First-principles data

formula; symmetry; method; result
Cl8 Cs1 V2; C2/m, no. 12; HSE06; max abs(m) in V atomic spheres 1.69 μ_B
Cr1 Mn1 O6 Sr2; P4/mmm, no. 123; HSE06; "max abs(m) in Mn atomic spheres 2.64 μ_B; max abs(m) in Cr atomic spheres 1.76 μ_B"
Br8 Cl1 Nb2; P-1, no. 2; HSE06; max abs(m) in Nb atomic spheres 0.52 μ_B
Cs3 F9 K2 Sc1; P-3m1, no. 164; HSE06; max abs(m) in F atomic spheres 0.34 μ_B
Br6 Rh1 Tl2; Fm-3m, no. 225; HSE06; max abs(m) in Rh atomic spheres 0.69 μ_B
Ba2 Hf1 La1 O6; C2/m, no. 12; HSE06; max abs(m) in O atomic spheres 0.45 μ_B
Cr2 Hf1 O8 Rb1; C2/m, no. 12; HSE06; max abs(m) in Cr atomic spheres 0.74 μ_B
Ni1 O9 Rh2 Sr3; P-3m1, no. 164; HSE06; "max abs(m) in Ni atomic spheres 1.74 μ_B; max abs(m) in Rh atomic spheres 1.14 μ_B; max abs(m) in O atomic spheres 0.21 μ_B"
Ca6 H1 N6 Tc2; R-3, no. 148; HSE06; max abs(m) in Tc atomic spheres 0.27 μ_B
Cl12 Mn1 Sc7; R-3, no. 148; HSE06; "max abs(m) in Mn atomic spheres 0.80 μ_B; max abs(m) in Sc atomic spheres 0.25 μ_B"
manganese disulfate; P-1, no. 2; HSE06; max abs(m) in Mn atomic spheres 2.64 μ_B
Ce2 In1 K2 S6; C2/m, no. 12; HSE06; max abs(m) in Ce atomic spheres 0.99 μ_B
Ba1 Ga1 O6 Te1; P-31c, no. 163; HSE06; max abs(m) in O atomic spheres 0.32 μ_B